DFT results

Q: What does PBE give for CdCaO2 [P4/mmm] (at the lattice parameters of CaCuO2)?
A: The mean nearest-neighbour distance is 2.089 Å and the avg. NN distance at the Cd site (4 neighbors) is 1.945 Å.

Q: What does r2SCAN give for TaGaCaSrO6 [I-4] ((001) plane strained biaxially by +3.6%)?
A: The total energy per atom referenced to zero strain is 24.45 meV per atom and the average in-plane stress (tensile positive) is 8.785 GPa.

Task: estimate the PET-OMat-S (machine-learned potential) result for Nb2ZrPb3O9 [Cmmm] ((001) plane strained biaxially by +0.8%).
Answer: total energy per atom referenced to zero strain 1.859 meV per atom and average in-plane stress (tensile positive) 2.562 GPa

Q: What does PBE give for InNiLi2 [P-43m]?
A: The unit cell dimension a is 6.262 Å.

Q: What does PBEsol give for SnPb2Hg [Cm] (pressurized to 4.5 GPa)?
A: The Fermi-level density of states is 0.464 states/eV per atom and the mean Fermi velocity ⟨vF⟩ is 10.98 10⁵ m/s.

Task: estimate the LDA result for wurtzite cadmium selenide [P63mc] (+3% [11-20] uniaxial strain).
Answer: total energy per atom referenced to zero strain 3.161 meV per atom and uniaxial stress (+ tensile, − compressive) 1.301 GPa

Q: What does r2SCAN give for SnGe2N4 [P21/m] (-1.5% biaxial (100) strain at constant perpendicular cell length)?
A: The mean nearest-neighbour distance is 1.849 Å, the shortest center-to-vertex distance in the N coordination polyhedron is 1.817 Å and the distance from N to its farthest first-shell neighbor is 2.037 Å.

Q: What does HSEsol give for AlBiO3 [R3]?
A: The calculated minimum direct band gap is 3.775 eV.

Q: What does PBEsol give for TaSiC2 [Pm] (remark: doubtful: it includes the strain energy of another functional's geometry)?
A: The enthalpy of formation is 0.11 eV/atom.

Q: What does PBE give for Rh2LuAs2 [P4/nmm]?
A: The enthalpy of formation is -0.76 eV/atom.

Task: estimate the r2SCAN result for Pb4SSeTe2 [Pm] (remark: doubtful).
Answer: hole conductivity effective mass (directional harmonic mean) 0.305 m_0

Task: estimate the PBE result for ordered Sr0.25Ca0.75O [C2/m].
Answer: enthalpy of formation -2.86 eV/atom

Q: What does MACE-MPA-0 (machine-learned potential) give for MoRu [P-6m2] (-3.6% biaxial strain in the (0001) plane, other dimensions held)?
A: The softest optical mode frequency at q = 0 (negative if unstable) is 141.5 1/cm.

Task: estimate the r2SCAN result for InSn [P63/mmc].
Answer: DOS within ~0.2 eV of EF 0.493 states/eV per atom and mean Fermi velocity ⟨vF⟩ 10.62 10⁵ m/s

Q: What does PET-OMat-S (machine-learned potential) give for InGa2PBi2 [P3m1]?
A: The elastic stiffness coefficient c44 is 15.81 GPa.

Q: What does PBEsol give for ordered W0.75Mo0.25O3 [P4mm] ((001) plane strained biaxially by -1%)?
A: The out-of-plane strain normal to (001) is 0.973 %.